| crystal | space group | case | method | remark | result |
|---|---|---|---|---|---|
| perovskite (BaTiO3)_8 containing 4 Ba-site La and 4 Ti-site Ga | - | Cc structure, single quasi-random supercell, no applied stress, pseudo-cubic axes a, b, c from shortest to longest | DFT (LDA) | not checked against measurements; includes local shifts around the defects | mean polar displacement of Ti along a 0.008 Å; mean polar displacement of Ti along b 0.008 Å; mean polar displacement of Ti along c 0.026 Å; ionic polarization from formal charges 5.0 μC/cm² |
| atomic hydrogen on Mo(111) | - | weakest-bound of 8 H_ads per cell (15.5 nm⁻²), lowest-energy site, the rest coadsorbed | rev-vdW-DF2 | - | vibrational frequency of H in the fixed host (lowest of three modes) 406 cm⁻¹; vibrational frequency of H in the fixed host (middle of three modes) 1135 cm⁻¹; vibrational frequency of H in the fixed host (highest of three modes) 1335 cm⁻¹ |
| wurtzite aluminum nitride | P63mc, No. 186 | Be_Al–B_Al center, q = 0, point group C1 | RPBE at r2SCAN's lattice | - | mean distance from B to 3 N neighbours (for the defect's B) 1.631 Å; mean distance from Be to 3 N neighbours (for the defect's Be) 1.702 Å |
| dimolybdenum carbide | Pbcn, No. 60 | vacancy-assisted Hf migration, on the Mo site, paired with a V_Mo, axes a < c < b, rich limits from the pure elements or spontaneous vacancy formation, competing phases ignored | optB86b-vdW on r2SCAN geometries | the same calculation in r2SCAN missed its lab check; diffusion in real samples may be far faster | activation energy of diffusion with equilibrium vacancies (Mo-rich) 5.35 eV; activation energy of diffusion with equilibrium vacancies (C-rich) 5.07 eV |
| acidic Si–O hydrolysis (cluster: Si(OH)2F-OSi(OH)3, model for: SiO2, etchant: aq. H3O⁺) | - | with 4 extra explicit water molecules and 1 M etchant, via an associative route | ωB97M-V/SMD//B3LYP-D4 | this method missed its lab check; probably too high, as the hydronium must stay beside the bond | gas-phase electronic part of the Gibbs energy barrier at 25 °C 26.7 kJ/mol; continuum solvation part of the Gibbs energy barrier at 25 °C -38.2 kJ/mol; zero-point part of the Gibbs energy barrier at 25 °C 12.6 kJ/mol; thermal enthalpy part of the Gibbs energy barrier at 25 °C -9.8 kJ/mol; entropic (-TΔS) part of the Gibbs energy barrier at 25 °C 76.9 kJ/mol |
| HfO2:Er (Pca2₁, 6.25% cation-site substitution, 1.56% of O sites vacant for charge balance) | - | ε = +2% (biaxial), (111) film, Hf30Er2O63 SQS supercell, uniform P reversal, oxygen moving across the cation planes via a Pbcm structure | r2SCAN+rVV10 | this method missed its lab check; real films switch at far lower fields | intrinsic coercive field from the path's steepest slope (forward) 20.2 MV/cm; intrinsic coercive field from the path's steepest slope (backward) 18.9 MV/cm |
| thermal ALD of CoSi2 on Si-terminated CoSi2(111) from CoCp(CO)2, then SiH4, then H2 | - | doses: 10 Pa for 2 s then 100 Pa for 10 s then 100 Pa for 10 s, with 5 s purges | a mean-field microkinetic model on r2SCAN+rVV10//rev-vdW-DF2 (worse than guessing on published processes) | this model missed its lab check; growth from the precursor alone may be false; the model has no sink for the precursor's carbon, so any that stays limits growth; self-limited growth, with solid SiC favoured | net Co growth per cycle (200 °C) 0.39 atoms/nm²; net Si growth per cycle (200 °C) 0.77 atoms/nm² |
| amorphous In-Ga-Zn oxide (In:Ga:Zn = 1:4:1) | - | Ga atom (bonded to 4 O; 2.79 Å from the defect) at interstitial H (charge -1; as H on metal; nearest metals Ga at 1.6 Å, Zn at 1.8 Å, Ga at 2.8 Å, Ga at 2.9 Å and In at 3.1 Å) | DFT-r2SCAN | not checked against measurements; a learned potential made the glass; usually not the lowest form at this charge; includes a lasting rearrangement of the glass; without the cell's charged background, about 0.2 eV higher per unit of positive charge; with the core hole its sign may differ | initial-state Ga 1s binding-energy shift (relative to its element's mean in the defect-free film) -0.15 eV; initial-state Ga 1s binding-energy shift (relative to the same atom without the defect) 0.05 eV |
| gaseous LaCl3(PMe3) | - | name: trichloro(trimethylphosphine)lanthanum | ωB97M-V without VV10//ωB97X-D3(BJ) | not checked against measurements | mean static electronic polarizability 22.6 Å³ |
| RhF6* on Si-terminated RhSi(011) (MnP prototype, b < a < c) at a preadsorbed H coverage of 12.6 nm⁻² | - | supercell area of 1.58 nm² | r2SCAN+rVV10//rev-vdW-DF2 | the same calculation in rev-vdW-DF2 missed its lab check on clean surfaces; it may split as it lands | adsorption energy (negative if bound) -5.84 eV; change in adsorption energy from the clean surface (positive if weaker) 1.03 eV |
| Si2H6* on Co/Si-terminated CoSi(100) bearing 0.6 pre-adsorbed 1,4-diisopropyl-1,4-diazabutadiene (iPr-dad) molecules per nm² | - | 1.56 nm² cell, iPr-dad: 1,4-diisopropyl-1,4-diazabutadiene | rev-vdW-DF2 | it may split as it lands | shortest bond from adsorbate Si to surface Co 2.31 Å; shortest bond from adsorbate H to surface Co 1.52 Å; longest Si-H bond length within the adsorbate 1.84 Å; Si-Si bond length within the adsorbate 2.42 Å |
| Hf-on-Si substitution near the interface between an orthorhombic Hf0.5Zr0.5O2(100) overlayer and amorphous SiO2 | - | layer: amorphous SiO2, distance from interface 2: 2.1 Å, bonded atoms: 4 O | DFT-HSE06 | one site in one model | net spin moment (charge state 0) 0.00 μB; length of the Hf atom's shortest bond, to O (charge state 0) 1.893 Å; intrinsic atomic orbital (IAO) charge of the Hf atom (charge state 0) 1.65 e |
| amorphous In-Ga-O with In:Ga = 1:2 | - | O atom (bonded to 1 In and 3 Ga; 2.42 Å from the defect) at an O vacancy (charge +2; the missing O was bonded to 3 In and 1 Ga; nearest metals In at 2.3 Å, In at 2.3 Å, Ga at 2.5 Å, In at 2.9 Å and Ga at 3.6 Å) | DFT-r2SCAN | not checked against measurements; a learned potential made the glass; includes a lasting rearrangement of the glass; without the cell's charged background, about 0.2 eV higher per unit of positive charge; with the core hole its sign may differ | initial-state O 1s binding-energy shift (relative to its element's mean in the defect-free film) 0.33 eV; initial-state O 1s binding-energy shift (relative to the same atom without the defect) 0.21 eV |
| hafnium mononitride | Fm-3m, No. 225 | free-standing 0.44 nm diameter [100] nanowire, Hf3N3 per period, 6 atoms in total | RPBE on rescaled r2SCAN geometries | not checked against measurements; run without spin, though it may be magnetic | excess energy over the bulk crystal (0 K) 1.346 eV/atom; excess energy per nominal surface area (0 K) 2.03 J/m² |
| Si2CN4 | Aea2 | interstitial Fe, with the pure elements as reservoirs | rev-vdW-DF2 with HSE06 band edges | a lower state may be missing; not checked against measurements | formation energy with Fermi level in mid gap 2.81 eV; most stable charge with Fermi level in mid gap 0.00 e |
| Ga3AlP4 | P-43m, No. 215 | Nb_Ga center, chemically ordered alloy | G0W0 from r2SCAN + r2SCAN relaxation energies | less sure for a partly filled d or f shell; a charge may not be stable; not converged with the cell's size; not checked against measurements | transition level above valence band (+2/+1) 0.39 eV |
| Al2SbAs | P-4m2, No. 115 | Zr_Al center, chemically ordered alloy | DFT-HSE06 | spin-orbit coupling matters here, and is left out; less sure for a partly filled d or f shell; this method missed its lab check | transition level above valence band (+1/0) 0.93 eV; transition level below conduction band (+1/0) 0.41 eV |
| Zn_Hf near the a-HfO2/a-InGa3Zn2O8 interface | - | layer: amorphous HfO2, distance from interface 2: 0.9 Å, bonded atoms: 6 O | DFT-r2SCAN | one site in one model; a metastable level in HSE06; the glass itself may hold the carrier; the same calculation in HSE06 missed its lab check | transition level above valence band of amorphous InGa3Zn2O8 (-1/-2) 0.64 eV |
| aqueous [Y(C4H3O6)(H2O)5] complex | - | square antiprismatic, singlet, ligand bound by 1 alcohol O and 2 carboxyl O, protonated at alcohol O; ligand, in any protonation state: L-tartrate | B3LYP-D4/C-PCM with 12 explicit outer waters | - | mean bond length from Y to the ligand's alcohol O 2.286 Å; mean bond length from Y to the ligand's carboxyl O 2.383 Å; mean bond length from Y to water 2.444 Å; number of hydrogen bonds donated to the outer waters 9; number of hydrogen bonds accepted from the outer waters 9 |
| layered hexagonal GaN alloyed with Zn and Sn (16.7% and 16.7% of the cation sublattice, respectively), flat layers imposed | - | zero pressure, one Ga32Zn8Sn8N48 SQS | HSE06 on r2SCAN+rVV10 geometries | this method missed its lab check | calculated band gap (counting any defect levels) 1.56 eV |
| rhenium | P63/mmc, No. 194 | Fe on Re's site at the I2 stacking fault on (0001) | PBEsol on r2SCAN geometries | not checked against measurements; this method finds another magnetic state | segregation energy (on the site nearest the fault plane, negative if bound) 0.061 eV |
| anatase TiO2 (I41/amd) with H on 1.56% of the O sites (9.1×10²⁰ cm⁻³) | - | periodic array of neutral dopants, at the undoped r2SCAN lattice, no spin-orbit coupling | DFT-r2SCAN | the same calculation in HSE06 missed its lab check | Fermi level above the valence band edge 2.937 eV; optical effective mass of the electrons 0.941 m_e; unscreened plasma energy 1.16 eV |
| monoclinic gallium(III) oxide | - | Ca_Ga–C_O center, charge 0, spin 1/2, on the O site with 3 Ga at a mean 1.91 Å and the Ga site with 6 O at a mean 2.00 Å, about C1 symmetry, nucleus: Ga with 3 O at 1.84 to 1.87 Å and 1 C at 1.95 Å, 1.95 Å from the atom with the most spin | PBEsol on HSE06 geometries | - | quadrupole coupling eQVzz/h of ⁶⁹Ga -32.5 MHz; net spin on the atom (in its Voronoi cell) 0.017 electrons |
| V2N | P-31m | Au migration by the interstitial mechanism | RPBE on r2SCAN geometries | not checked against measurements | migration barrier (within the (001) plane) 2.33 eV; migration barrier (in all three dimensions) 2.94 eV; solution energy at the highest saddle (against bulk Au) 8.28 eV |